Calculated properties

crystal, space group, case, theory, work function [eV]
intermetallic Ca₅Au₄In, P4/mmm, "(110) slab, 10.1 Å film", DFT-PBEsol, 2.95
intermetallic TiIr, Cmcm, "(010) slab, 12.2 Å film", hybrid DFT (HSE06), 4.54
Cr₃N₂ (chromium nitride), R3̄c, "(0001) slab, 9.4 Å film", vdW-DF-C09, 5.71
niobium disulfide, R3m, "freestanding sheet, 4 layers", HISS, 5.52
intermetallic PdCuAl₂, Fm3̄m, "(110) slab, 10.6 Å film", hybrid DFT (HSE06), 4.76
intermetallic TaRh₂Zn, I4/mmm, "(100) slab, 6.1 Å film", DFT (r2SCAN), 4.58
TiTaZnC (titanium tantalum zinc carbide), R3m, "(112̄0) slab, 6.1 Å film", hybrid DFT (HSE06), 3.07
intermetallic NbCoAl, Pnma, "(010) slab, 5.8 Å film", DFT-PBEsol, 4.63
WRh, P4/mmm, "(110) surface, 9.7 Å film", DFT (r2SCAN), 4.57
intermetallic PtAg, -, "(101̄1)-oriented slab, about 9 Å thick ({20-21} on the underlying hexagonal axes)", DFT (LDA), 4.89
intermetallic RhPt₂Zn, I4/mmm, "(100) slab, 5.8 Å film", WC, 5.16
ScMoB₂ (scandium molybdenum boride), Amm2, "(010) slab, 8.1 Å film", hybrid DFT (HSE06), 3.49